According to PBEsol ΔSCF on r2SCAN+rVV10 geometries, a C atom (in C8H24N4Ta; bonded to 3 H and N; one of 8 alike) of reacted Ta(NMe2)5 (split into C8H24N4Ta (on Ge) and C2H6N (on Ge)) on bare (100)-oriented germanium surface with asymmetric dimers in a primitive (2×2) pattern (coverage 0.78 × 10¹⁴ cm⁻²) (remark: not checked against measurements; other products may be lower) has a ΔBE(C 1s) referenced to C with 3 H neighbors and one N neighbor in gaseous Ta(NMe2)5 of 0.32 eV.

According to HSE06, an N vacancy near the Si3N4/polar-GaN interfaces (N-face (000-1) GaN/a-Si3N4 interface 2, site 3.7 Å into the Si3N4, bonded to 3 Si) (remark: one site in one model) has a net spin magnetic moment in charge state -1 of 0.00 Bohr magnetons and a d_min(Si–Si) across the vacancy, q = -1 of 2.25 Å.

According to DD-PBE0 on HSE06 geometries, C on N's site next to O on N's site in wurtzite AlN in P63mc (charge -1, spin 1/2, about Cs symmetry, nucleus: O with 4 Al at 1.84 to 2.03 Å, part of the defect, 2.02 Å from the atom with the most spin) (remark: this charge is never the stable one) has an isotropic hyperfine interaction with the oxygen-17 nucleus of -221 MHz, an electron–nuclear dipolar coupling constant T for ¹⁷O (A∥ = A_iso + 2T) of -10.2 MHz, a ¹⁷O quadrupolar coupling constant C_Q of -0.39 MHz and a Voronoi atomic spin population ρ of 0.104 electrons.

According to optB88-vdW//rev-vdW-DF2, the surface reaction cyclo[C(CH3)(SiH3)CHCHCHCH]* → cyclo[C(CH3)(SiH2)CHCHCHCH]* + H* over the Si-terminated (210) facet of HfSi (axes b < c < a) (remark: the same calculation in rev-vdW-DF2 missed its lab check) has a forward activation barrier from the adsorbed reactant of 0.26 eV and a TS energy vs. gas-phase reactant of -1.67 eV.

At the r2SCAN level, a Cd-on-Mo substitution in Mo3Si in Pm-3n, no. 223 (remark: not checked against measurements) shows a dissolution energy of Cd with elemental bulk Cd and Mo as reference states of 3.43 eV.

According to r2SCAN ΔSCF, a Ta atom (bonded to 5 N at 2.17 to 2.27 Å and 1 Ta at 2.85 Å; 2.1 Å from the defect's centre; 4.5 Å into the electrode from the electrode's other outer plane) at an N vacancy (4.4 Å into the electrode from the electrode's outer plane) in a stack of TaN(001)/a-HfO2/TaN(001) stack with 4.8 extra O atoms per nm² (remark: atoms' shifts narrowly missed their lab check; one small model of the interface; the stack has a lower, rebuilt form) has a Ta 4f chemical shift relative to the same atom in the absence of the defect of -0.57 eV.

According to r2SCAN, a pair made of a B-on-Ga substitution and a Li-on-Ga substitution in hexagonal GaN (charge -1, C1 symmetry, local vibrational mode: the 7th highest of 9, in a phonon gap) (remark: its lab check passed, but had no case like this) has a mode frequency (harmonic) of 411 cm-1 and a harmonic wavenumber ν̃ of the ⁶Li-labeled defect (⁶Li replacing ⁷Li) of 418 cm-1.

At the rev-vdW-DF2 level, solid Lu(C15H26NSi)(C4H14NSi2)2 (C15H26NSi has SMILES Cc1c(C)c(C)[c-]([Si](C)(C)N2CCCC2)c1C, C4H14NSi2 has SMILES C[SiH](C)[N-][SiH](C)C) (molecular solid crystallizing in P21/c, primitive cell containing 4 formula units) shows a d_avg(Lu–N) of 2.327 Å, a d_avg(Lu–C) of 2.628 Å, a closest intermolecular C···H contact of 2.69 Å, a min. intermol. H-H dist. of 2.17 Å and a closest intermolecular Si···H contact of 3.33 Å.